Calculated properties

1. Li2MgSnS4 [I-4]: MACE-MPA-0 (machine-learned potential) elastic modulus C$_{44}$ 27.30 GPa, isotropic Poisson ratio (VRH) 0.282, isotropic aggregate V$_{P}$ 4.687 km/s, S-wave velocity of the polycrystalline material 2.582 km/s, θ$_{D}$ from elastic constants 302.5 K
2. ordered Rb$_{0.5}$Na$_{0.5}$AgSe [C2/m, no. 12]: r2SCAN+D3(BJ)-ATM formation energy per atom -0.6 eV/atom
3. LiLaTi$_{2}$O$_{6}$ [Amm2, no. 38]: PBEsol volume per atom 12 A^3/atom
4. Ca$_{2}$PdCuP$_{2}$ [P$\bar{6}$m2, no. 187], (0001) plane strained biaxially by +1%: LDA density of electronic states g(E) within roughly 0.2 eV on either side of the Fermi level 0.289 states/eV per atom, E$_{strain}$ 3.068 meV per atom, mean in-plane stress σ$_{∥}$ (positive = tensile) 2.584 GPa
5. C$_{3}$H$_{3}$N$_{7}$S$_{3}$ [P$\bar{1}$, no. 2], at a pressure of 4.5 GPa: r2SCAN+rVV10 calculated minimum direct band gap 0.699 eV
6. Hf$_{2}$PtS$_{6}$ [R$\bar{3}$, no. 148], at a pressure of 2 GPa: r2SCAN+D3(BJ) calculated band gap E$_{g}$ 1.4 eV
7. ZnGeTe [P3m1, no. 156]: LDA formation energy per atom 0.1 eV/atom
8. BiSbP$_{2}$Te$_{6}$ [Cm, no. 8], (100) plane strained biaxially by -3%: rev-vdW-DF2 (remark: doubtful: the gap is so narrow that the bands may be crossed or inverted) calculated band gap E$_{g}$ 0.0 eV
9. Ga$_{7}$N$_{3}$Sb$_{2}$As$_{2}$ [P1, no. 1]: LDA density of electronic states g(E) within roughly 0.4 eV on either side of the Fermi level 0.127 states/eV per atom
10. TiTaSi [I4/mmm, no. 139]: PBEsol+DMFT largest long-lived d-shell local moment in the paramagnetic state 0.102 Bohr magnetons, instantaneous d-shell moment (maximum over sites) 1.621 Bohr magnetons, quasiparticle mass enhancement 1.096
11. CuCr$_{5}$Se$_{8}$ [F$\bar{4}$3m, no. 216]: PBEsol density of electronic states g(E) within roughly 0.4 eV on either side of the Fermi level 0.304 states/eV per atom, spin polarisation of the electronic states near the Fermi level 92.19 %, largest local magnetic moment (spin contribution) 3.096 Bohr magnetons
12. orthorhombic perovskite ScVO$_{3}$: r2SCAN+D3(BJ)-ATM largest local magnetic moment (spin contribution) 1.592 Bohr magnetons